r2SCAN+rVV10 run on anatase TiO2 co-doped with 4 Ga and 4 Sb on Ti sites per 8 formula units, stress-free P2/c cell, most stable atomic arrangement found (remark: not checked against measurements) finished: effective coordination number (ECN) of antimony = 6, largest antimony shift from the ideal position = 0.06 angstrom, largest oxygen shift from the ideal position = 0.04 angstrom
r2SCAN+rVV10 run on (Al, Sb) co-doped rutile TiO2 with 1 Al and 1 Sb on Ti sites in 16 formula units, lowest arrangement found, stress-free, space group Fmm2 (remark: not checked against measurements) finished: effective coordination number (ECN) of antimony = 6, largest antimony shift from the ideal position = 0.00 angstrom, average bond length dav of Al = 1.915 angstrom, min. Al bond length = 1.895 angstrom, effective coordination number (ECN) of aluminum = 6, largest aluminum shift from the ideal position = 0.02 angstrom
r2SCAN+rVV10 run on anatase TiO2 with 1 Mg for Ti and 2 Sb for Ti in 8 formula units, lowest arrangement found, stress-free, space group P2 (remark: not checked against measurements) finished: effective coordination number (ECN) of antimony = 6, largest antimony shift from the ideal position = 0.01 angstrom, average bond length dav of Mg = 2.059 angstrom, min. Mg bond length = 2.032 angstrom, effective coordination number (ECN) of magnesium = 5.9, largest magnesium shift from the ideal position = 0.00 angstrom
r2SCAN+rVV10 run on vacancy-compensated Sb-doped Pca2₁ ZrO2, Sb on 18.8% of cation sites and vacancies on 4.69% of O sites, relaxed lattice parameters and positions (zero stress), one Zr26Sb6O61 SQS, no configurational averaging finished: effective CN of Sb = 4.3, average first-shell bond length of Sb = 2.117 angstrom, effective CN of Zr = 6.4, average first-shell bond length of Zr = 2.136 angstrom, effective CN of O = 3.2, average first-shell bond length of O = 2.135 angstrom